First-principles data

## MnRh5Zn2 in No. 139
DFT (r2SCAN) results
Zn quadrupolar coupling magnitude: 4.17 MHz
position of the highest-frequency peak in the zinc NQR spectrum: 1.25 MHz

## La2Ir4Ga3Sb in No. 115
DFT (r2SCAN) results
Sb quadrupolar coupling magnitude: 74.2 MHz
position of the highest-frequency peak in the antimony NQR spectrum: 22.2 MHz

## ScCoC2 in No. 129
DFT (r2SCAN) results
Co quadrupolar coupling magnitude: 15.1 MHz
position of the highest-frequency peak in the cobalt NQR spectrum: 3.23 MHz

## Ba2CrPaS6 in P21/c
DFT (r2SCAN) results
Cr quadrupolar coupling magnitude: 0.246 MHz
position of the highest-frequency peak in the chromium NQR spectrum: 0.141 MHz

## CuZn2WO6 in No. 14
r2SCAN+U results
Zn quadrupolar coupling magnitude: 11.9 MHz
position of the highest-frequency peak in the zinc NQR spectrum: 3.30 MHz
main component V_zz of the EFG tensor at W: 16.7 ×10²¹ V/m²
asymmetry parameter of the electric field gradient at W: 0.27

## BaSrPd4Sn2 in No. 187
DFT (r2SCAN) results
Sr quadrupolar coupling magnitude: 50.5 MHz
position of the highest-frequency peak in the strontium NQR spectrum: 8.42 MHz
main component V_zz of the EFG tensor at Sn: 15.9 ×10²¹ V/m²
asymmetry parameter of the electric field gradient at Sn: 0.00

## ordered Hf0.5Zr0.5In in No. 123
DFT (r2SCAN) results
Zr quadrupolar coupling magnitude: 23.9 MHz
position of the highest-frequency peak in the zirconium NQR spectrum: 7.17 MHz
main component V_zz of the EFG tensor at In: -14.4 ×10²¹ V/m²
asymmetry parameter of the electric field gradient at In: 0.01
In quadrupolar coupling magnitude: 268 MHz
position of the highest-frequency peak in the indium NQR spectrum: 44.7 MHz

## Y8Pd2Zn in No. 12
DFT (r2SCAN) results
Zn quadrupolar coupling magnitude: 3.35 MHz
position of the highest-frequency peak in the zinc NQR spectrum: 0.906 MHz

## Ba2Cu2NpS5 in No. 12
DFT (r2SCAN) results
Cu quadrupolar coupling magnitude: 10.0 MHz
position of the highest-frequency peak in the copper NQR spectrum: 5.03 MHz

## BaPt2ZnIn in I-4m2
DFT (r2SCAN) results
Zn quadrupolar coupling magnitude: 3.88 MHz
position of the highest-frequency peak in the zinc NQR spectrum: 1.16 MHz
main component V_zz of the EFG tensor at In: -1.63 ×10²¹ V/m²
asymmetry parameter of the electric field gradient at In: 0.00
In quadrupolar coupling magnitude: 30.5 MHz
position of the highest-frequency peak in the indium NQR spectrum: 5.09 MHz

## K2BeS2 in No. 72
DFT (r2SCAN) results
Be quadrupolar coupling magnitude: 0.082 MHz
position of the highest-frequency peak in the beryllium NQR spectrum: 0.044 MHz
main component V_zz of the EFG tensor at S: -3.91 ×10²¹ V/m²
asymmetry parameter of the electric field gradient at S: 0.17
S quadrupolar coupling magnitude: 6.55 MHz
position of the highest-frequency peak in the sulfur NQR spectrum: 3.29 MHz

## MnIn2F6 in No. 2
r2SCAN+U results
In quadrupolar coupling magnitude: 377 MHz
position of the highest-frequency peak in the indium NQR spectrum: 61.1 MHz

## Sr2PdCu2 in No. 15
DFT (r2SCAN) results
Pd quadrupolar coupling magnitude: 144 MHz
position of the highest-frequency peak in the palladium NQR spectrum: 42.2 MHz
main component V_zz of the EFG tensor at Cu: 7.02 ×10²¹ V/m²
asymmetry parameter of the electric field gradient at Cu: 0.10
Cu quadrupolar coupling magnitude: 37.3 MHz
position of the highest-frequency peak in the copper NQR spectrum: 18.7 MHz

## RbAsClF3 in P-1
DFT (r2SCAN) results
As quadrupolar coupling magnitude: 179 MHz
position of the highest-frequency peak in the arsenic NQR spectrum: 89.8 MHz
main component V_zz of the EFG tensor at Cl: -4.15 ×10²¹ V/m²
asymmetry parameter of the electric field gradient at Cl: 0.23
Cl quadrupolar coupling magnitude: 8.19 MHz
position of the highest-frequency peak in the chlorine NQR spectrum: 4.13 MHz

## Ba4AlNbO8 in No. 14
DFT (r2SCAN) results
Nb quadrupolar coupling magnitude: 26.0 MHz
position of the highest-frequency peak in the niobium NQR spectrum: 4.19 MHz

## Ba2SrSn2 in P4/mbm
DFT (r2SCAN) results
Sr quadrupolar coupling magnitude: 52.2 MHz
position of the highest-frequency peak in the strontium NQR spectrum: 8.69 MHz
main component V_zz of the EFG tensor at Sn: 10.3 ×10²¹ V/m²
asymmetry parameter of the electric field gradient at Sn: 0.60

## Ba3Co4Ga4 in No. 121
DFT (r2SCAN) results
Ga quadrupolar coupling magnitude: 41.9 MHz
position of the highest-frequency peak in the gallium NQR spectrum: 21.0 MHz

## Na3Pm3HfS8 in No. 166
r2SCAN+rVV10 results
Hf quadrupolar coupling magnitude: 43.3 MHz
position of the highest-frequency peak in the hafnium NQR spectrum: 9.27 MHz

## SrInSn3 in No. 62
DFT (r2SCAN) results
In quadrupolar coupling magnitude: 74.9 MHz
position of the highest-frequency peak in the indium NQR spectrum: 12.1 MHz

## CuZnTe2 in No. 122
r2SCAN+rVV10 results
Zn quadrupolar coupling magnitude: 0.285 MHz
position of the highest-frequency peak in the zinc NQR spectrum: 0.085 MHz
main component V_zz of the EFG tensor at Te: -2.75 ×10²¹ V/m²
asymmetry parameter of the electric field gradient at Te: 0.96

## Mo3Cr3Si2 in No. 155
DFT (r2SCAN) results
Cr quadrupolar coupling magnitude: 1.19 MHz
position of the highest-frequency peak in the chromium NQR spectrum: 0.598 MHz
main component V_zz of the EFG tensor at Si: 0.07 ×10²¹ V/m²
asymmetry parameter of the electric field gradient at Si: 0.40

## 2H-barium manganite in No. 194
r2SCAN+U results
Mn quadrupolar coupling magnitude: 15.5 MHz
position of the highest-frequency peak in the manganese NQR spectrum: 4.64 MHz
main component V_zz of the EFG tensor at O: -7.03 ×10²¹ V/m²
asymmetry parameter of the electric field gradient at O: 0.00
O quadrupolar coupling magnitude: 4.35 MHz
position of the highest-frequency peak in the oxygen NQR spectrum: 1.31 MHz

## VNi2PdPt in P21/m
DFT (r2SCAN) results
Pd quadrupolar coupling magnitude: 107 MHz
position of the highest-frequency peak in the palladium NQR spectrum: 32.0 MHz

## TiReSi in No. 189
DFT (r2SCAN) results
Re quadrupolar coupling magnitude: 609 MHz
position of the highest-frequency peak in the rhenium NQR spectrum: 181 MHz

## LaPtCu in No. 187
DFT (r2SCAN) results
Cu quadrupolar coupling magnitude: 38.2 MHz
position of the highest-frequency peak in the copper NQR spectrum: 19.1 MHz

## TiMoSi4 in No. 12
DFT (r2SCAN) results
Mo quadrupolar coupling magnitude: 1.40 MHz
position of the highest-frequency peak in the molybdenum NQR spectrum: 0.382 MHz

## SrMnF4 in No. 88
r2SCAN+U results
Mn quadrupolar coupling magnitude: 13.3 MHz
position of the highest-frequency peak in the manganese NQR spectrum: 3.99 MHz
main component V_zz of the EFG tensor at F: 3.89 ×10²¹ V/m²
asymmetry parameter of the electric field gradient at F: 0.05

## CaPdZnAl in No. 160
DFT (r2SCAN) results
Pd quadrupolar coupling magnitude: 144 MHz
position of the highest-frequency peak in the palladium NQR spectrum: 43.2 MHz
main component V_zz of the EFG tensor at Zn: 8.32 ×10²¹ V/m²
asymmetry parameter of the electric field gradient at Zn: 0.00
Zn quadrupolar coupling magnitude: 24.5 MHz
position of the highest-frequency peak in the zinc NQR spectrum: 7.36 MHz

## Ba3CaTi2O8 in No. 164
DFT (r2SCAN) results
Ti quadrupolar coupling magnitude: 23.5 MHz
position of the highest-frequency peak in the titanium NQR spectrum: 5.03 MHz

## CoRuF5 in No. 15
r2SCAN+U results
Ru quadrupolar coupling magnitude: 213 MHz
position of the highest-frequency peak in the ruthenium NQR spectrum: 62.5 MHz

## HfO(SO4) in Pnma
DFT (r2SCAN) results
S quadrupolar coupling magnitude: 1.88 MHz
position of the highest-frequency peak in the sulfur NQR spectrum: 1.07 MHz

## CsRbZnSn in No. 11
DFT (r2SCAN) results
Rb quadrupolar coupling magnitude: 4.44 MHz
position of the highest-frequency peak in the rubidium NQR spectrum: 2.22 MHz
main component V_zz of the EFG tensor at Zn: -13.1 ×10²¹ V/m²
asymmetry parameter of the electric field gradient at Zn: 0.31
Zn quadrupolar coupling magnitude: 38.6 MHz
position of the highest-frequency peak in the zinc NQR spectrum: 11.4 MHz